Q: What does r2SCAN+rVV10 give for Y8GaGe3Se4 (space group R-3m)?
A: The yttrium 4d density of states at the Fermi energy per eV per yttrium atom is 0.54, the gallium 4s density of states at the Fermi energy per eV per gallium atom is 0.001, the gallium 4p density of states at the Fermi energy per eV per gallium atom is 1.35, the germanium 4s density of states at the Fermi energy per eV per germanium atom is 0.002, the germanium 4p density of states at the Fermi energy per eV per germanium atom is 0.40 and the selenium 4p density of states at the Fermi energy per eV per selenium atom is 0.059.

Task: estimate the r2SCAN+rVV10 result for Ba4AgI2Br (space group P2/m).
Answer: occupation n_4p per Br atom 5.7 and occupied Br 4p band center relative to the Fermi level -6.14 eV

Task: estimate the DFT (r2SCAN) result for Pd2Pt8Zn (space group C2/m).
Answer: G 67.7 GPa, Young's modulus (Y) 186 GPa, Poisson's ratio ν 0.37, ρ 18.5 g cm⁻³, incompressibility K 242 GPa and universal anisotropy factor A_U 0.43

Q: What does r2SCAN+rVV10 give for C15H8Co2MoO8 (space group P-1)?
A: The principal EFG component V_zz at the Mo site is 4.25 ×10²¹ V/m², the EFG asymmetry (Mo) is 0.92, the absolute value of eQV_zz/h at the molybdenum nucleus is 2.26 MHz and the highest-frequency Mo NQR line is 0.606 MHz.

Task: estimate the r2SCAN+rVV10 shifted to the HSE06 gap result for Ag2Bi2US6 (space group C2/m).
Answer: static refractive index n(0) 3.09, high-frequency relative permittivity 9.54, n(589 nm) 3.47, birefringence Δn at long wavelengths 0.440, birefringence at 589 nm 0.741 and energy at which direct absorption first reaches 1 per micrometre 1.89 eV

Task: estimate the DFT (r2SCAN) result for Y7Pt3 (space group P63mc).
Answer: Drude plasma energy ħΩ_p 1.26 eV, root mean square (RMS) electron velocity on the Fermi surface 1.21 ×10⁵ m/s, product of electrical resistivity ρ and carrier mean free path λ 40.5 ×10⁻¹⁶ Ω m², smallest intraband plasma frequency 1.25 eV, maximum plasma frequency 1.26 eV and ρλ product along the best axis 40.1 ×10⁻¹⁶ Ω m²

Task: estimate the DFT (r2SCAN) result for Co2GaAl (space group P4/mmm) (remark: metallic, and in good metals electrons carry most of the heat).
Answer: electronic thermal conductivity from the Wiedemann–Franz law at 300 K 150 W/m·K, K/G 1.52, P-wave velocity V_P 6.53 km s⁻¹, transverse sound velocity 3.87 km s⁻¹, average speed of sound 4.28 km s⁻¹, Debye temperature T_D 565 K and κ_min 1.6 W/m·K

Task: estimate the DFT (r2SCAN) result for WFe2Ir (space group P4/mmm).
Answer: Drude plasma energy ħΩ_p 5.35 eV, root mean square (RMS) electron velocity on the Fermi surface 5.08 ×10⁵ m/s, product of electrical resistivity ρ and carrier mean free path λ 9.63 ×10⁻¹⁶ Ω m², smallest intraband plasma frequency 5.16 eV, maximum plasma frequency 5.72 eV and ρλ product along the best axis 8.05 ×10⁻¹⁶ Ω m²

Task: estimate the r2SCAN+rVV10 result for C8H12Cl4N4Sn (space group P21/c).
Answer: principal EFG component V_zz at the Sn site -52.8 ×10²¹ V/m² and EFG asymmetry (Sn) 0.09

Task: estimate the DFT (r2SCAN) result for Ba2ZrGeO6 (space group Fm-3m).
Answer: stiffness coefficient c11 295 GPa, stiffness coefficient c12 115 GPa and stiffness coefficient c44 120 GPa

Q: What does hybrid DFT (HSE06) give for Na2HgZnBr6 (space group R32)?
A: The calculated energy gap is 3.7 eV.

Q: What does r2SCAN+rVV10 give for SrCuSb (space group I41md)?
A: The principal EFG component V_zz at the Sr site is -1.93 ×10²¹ V/m², the EFG asymmetry (Sr) is 0.93, the absolute value of eQV_zz/h at the strontium nucleus is 14.3 MHz, the highest-frequency Sr NQR line is 2.20 MHz, the principal EFG component V_zz at the Cu site is 8.84 ×10²¹ V/m² and the EFG asymmetry (Cu) is 0.02.

Q: What does DFT (r2SCAN) give for Ta5W11 (space group Pm)?
A: The density of states at the Fermi energy including spin-orbit interaction is 0.37 per eV per atom and the E_coh (SOC) is 7.66 eV atom⁻¹.

Q: What does DFT (r2SCAN) give for YbOsF6 (space group Fm-3m)?
A: The principal EFG component V_zz at the F site is 14.2 ×10²¹ V/m² and the EFG asymmetry (F) is 0.22.

Task: estimate the DFT (r2SCAN) result for SrZn4Si3 (space group P4/mmm).
Answer: average interband dielectric loss factor ε″ over the 800–2500 nm band 18

Task: estimate the DFT (r2SCAN) result for Cr2BeB2 (space group P4/mbm).
Answer: unscreened Drude plasma frequency ħω_p 2.73 eV, minimum principal-axis bare plasma energy ħω_p,min 2.59 eV, solar absorptance at zero transmittance 48 %, luminous transmittance T_lum for a 10 nm thin film 16 %, width of the hyperbolic region 0.00 eV and average interband dielectric loss factor ε″ over the 800–2500 nm band 19

Q: What does r2SCAN+U give for alpha-Fe2O3 (space group R-3c)?
A: The occupation n_3d per Fe atom is 5.7, the mean energy of the filled iron 3d states measured from the valence band edge is -5.55 eV, the occupation n_2p per O atom is 5.2 and the mean energy of the filled oxygen 2p states measured from the valence band edge is -2.96 eV.

Q: What does DFT (r2SCAN) give for LaFe2Al9 (space group I41/amd) (remark: metallic, and in good metals electrons carry most of the heat)?
A: The K/G is 1.42, the P-wave velocity V_P is 6.32 km s⁻¹, the transverse sound velocity is 3.81 km s⁻¹, the average speed of sound is 4.21 km s⁻¹, the Debye temperature T_D is 495 K and the κ_min is 1.2 W/m·K.

Task: estimate the r2SCAN+U result for CoMn2(PO4)3 (space group P-1).
Answer: effective valence band density of states (300 K) 8.5e+19 cm^-3, valence-band separation E_v1 − E_v2 within the VBM spin channel 0.58 eV and energy spacing ΔE between the α- and β-spin valence-band tops 0.03 eV

Q: What does DFT (r2SCAN) give for Nb4ZnC2S (space group P-6m2)?
A: The absorptive part of the interband relative permittivity at 3 eV is 14 and the absorptive part of the interband relative permittivity at 5 eV is 10.

Q: What does DFT (r2SCAN) give for La5Sn3P (space group P63/mcm)?
A: The occupation n_5d per La atom is 1.9, the occupied La 5d band center relative to the Fermi level is -1.86 eV, the occupation n_4f per La atom is 0.1, the occupied La 4f band center relative to the Fermi level is -1.21 eV, the occupation n_5s per Sn atom is 1.4 and the occupied Sn 5s band center relative to the Fermi level is -6.70 eV.

Q: What does DFT (r2SCAN) give for Fe3Zn22 (space group C2/m)?
A: The occupation n_3d per Fe atom is 7.2, the occupied Fe 3d band center relative to the Fermi level is -2.18 eV, the occupation n_3d per Zn atom is 10 and the occupied Zn 3d band center relative to the Fermi level is -7.74 eV.

Task: estimate the DFT (r2SCAN) result for Pd3Zn4 (space group R-3m).
Answer: absorptive part of the interband relative permittivity at 3 eV 7.5 and absorptive part of the interband relative permittivity at 5 eV 4.7

Q: What does DFT (r2SCAN) give for TiTa2Se4 (space group C2/m)?
A: The stiffness coefficient c11 is 154 GPa, the stiffness coefficient c12 is 51.3 GPa, the stiffness coefficient c13 is 47.0 GPa, the stiffness coefficient c22 is 158 GPa, the stiffness coefficient c23 is 71.3 GPa and the stiffness coefficient c33 is 186 GPa.

Task: estimate the DFT (r2SCAN) result for PdCuAu6 (space group P4/mmm).
Answer: bulk modulus B_0 158 GPa

Task: estimate the DFT (r2SCAN) result for Ba2Sr2Ga3 (space group C2/m).
Answer: ⟨V_Bader⟩(Ba) 35.9 Å^3, ⟨V_Bader⟩(Sr) 26.8 Å^3 and ⟨V_Bader⟩(Ga) 43.7 Å^3

Task: estimate the r2SCAN+U result for Ba2CrZrO6 (space group I4/mmm).
Answer: principal EFG component V_zz at the Ba site 3.23 ×10²¹ V/m², EFG asymmetry (Ba) 0.00, absolute value of eQV_zz/h at the barium nucleus 18.5 MHz, highest-frequency Ba NQR line 9.23 MHz, principal EFG component V_zz at the Cr site -8.02 ×10²¹ V/m² and EFG asymmetry (Cr) 0.00

Task: estimate the DFT (r2SCAN) result for CsSbF6 (space group R-3m).
Answer: energy separation ΔE to the next valence band 0.10 eV

Q: What does DFT (r2SCAN) give for ZrSnS2 (space group P63/mmc)?
A: The mean atomic volume is 24 Å³/atom.

Q: What does r2SCAN+U+rVV10 shifted to the HSE06 gap give for NiPNO5 (space group Pmn21)?
A: The energy at which direct absorption first reaches 1 per micrometre is 2.82 eV, the calculated optical absorption onset relative to E_g is 0.11 eV, the energy at which direct absorption first reaches 10 per micrometre is 2.85 eV, the direct-transition absorption coefficient α(589 nm) is 0.00 per μm and the maximum theoretical PV efficiency for a 0.5-micrometer-thick absorber (direct absorption only) is 6.4 %.

Task: estimate the DFT (r2SCAN) result for Y3CrPt12 (space group P4/mmm).
Answer: volume dependence of the magnetic moment, ∂ln m/∂ln V 0.62 and incompressibility K 194 GPa

Task: estimate the DFT (r2SCAN) result for Ca4ZrTa3N8 (space group R-3m).
Answer: density of states at the Fermi energy including spin-orbit interaction 0.27 per eV per atom and E_coh (SOC) 6.19 eV atom⁻¹